Computed values

r²SCAN on r²SCAN+rVV10 geometries gives an N atom (in C8H24N4Ta; bonded to 2 C and Ta; accepting an H bond from O; one of 4 alike) of the adsorbed product of the step O-H* + Ta(NMe2)5 → O-Ta(NMe2)4* + HNMe2 on hydroxylated hexagonal La$_2$O$_3$(0001) (10.0 OH/nm²) (areal coverage of 0.83 per square nanometer) (remark: one of several forms of this termination; the surface is metastable, as it has a lower form; the product may have lower forms; a little less sure, as it converged slowly) a Bader charge on N in the core-hole state, including the charge of the hole of -1.20 e and an adsorbate Bader electron gain in the core-hole state (overstates charge transfer) of 0.16. r²SCAN on r²SCAN+rVV10 geometries gives a surface N atom (bonded to 3 Si, and to Al of the adsorbate; 0.1 Å below the adsorbate-free surface's top heavy atom) beside reacted AlMe3 (split into CH3Al (on N) and 2 × CH3 (on Si)) on clean β-Si$_3$N$_4$(10$\bar{1}$0) surface (areal coverage of 0.76 per square nanometer) (remark: other products may be lower) a Bader effective charge of nitrogen in the ground state of -2.34 e and a Bader charge on N in the core-hole state, including the charge of the hole of -1.75 e. r2SCAN predicts that a nitrogen interstitial (N$_\text{i}$) in nickel disilicide [#225] (most stable position, N coordination: 2 Si + 1 Ni) has a net Bader charge of nitrogen of -2.00 e and a nitrogen atomic volume V from Bader partitioning of 12.3 Å^3. r²SCAN on r²SCAN+rVV10 geometries predicts that an N atom (in H3N2; bonded to H and N, and to 2 Al of the surface) of the adsorbed product of the step N2H4 → NHNH2* + H* (N2H4 dissociates at a bond to H) on bare Al(111) (coverage 0.91 per nm²) (remark: the product may have lower forms) has a Bader effective charge of nitrogen in the ground state of -1.27 e, a Bader charge on N in the core-hole state, including the charge of the hole of -1.13 e and an adsorbate Bader electron gain in the core-hole state (overstates charge transfer) of 0.46. r2SCAN predicts that nitrogen replacing oxygen complexed with an oxygen vacancy (N$_\text{O}$–V$_\text{O}$) in rhombohedral LAO [#167] (charge -1, atom: N with 2 Al at 1.89 to 1.91 Å and 4 La at 2.51 to 2.71 Å, part of the defect) has a ground-state partial charge on nitrogen from Bader analysis of -2.05 e. r²SCAN on r²SCAN+rVV10 geometries gives an N atom (bonded to 2 C and Hf) of intact adsorbed HfCp(NMe2)3 on bare Ir(111) (coverage 0.98 per nm²) (remark: partly dissociated, with a bond stretched by over 18%; the hole is probably overscreened in this small cell; a charge-transfer final state, so the main line may lie higher) a Bader charge on N in the core-hole state, including the charge of the hole of -1.19 e and an adsorbate Bader electron gain in the core-hole state (overstates charge transfer) of 0.82. r²SCAN on r²SCAN+rVV10 geometries gives an N atom (bonded to 2 C and Hf, and to Hf of the surface; N-C 1.47 to 1.48 Å, N-Hf 2.52 Å, N-surface Hf 2.18 Å) of intact adsorbed HfCp(NMe2)3 on bare monoclinic HfO2(001) (coverage 0.95 per nm²) (remark: the surface is metastable, as it has a lower form; partly dissociated, with a bond stretched by over 18%; a bond of the surface opens) a Bader effective charge of nitrogen in the ground state of -1.27 e, a Bader charge on N in the core-hole state, including the charge of the hole of -1.20 e and an adsorbate Bader electron gain in the core-hole state (overstates charge transfer) of 0.23. r²SCAN on r²SCAN+rVV10 geometries gives an N atom (in N2, which has no bond to the surface; bonded to N; one of 2 alike) of reacted N2O (split into N2 (with no bond to the surface) and O (on Si)) on Si(110) with a full monolayer of H, one bound to each top Si atom (areal coverage of 0.80 per square nanometer) (remark: other products may be lower) a Bader effective charge of nitrogen in the ground state of -0.07 e.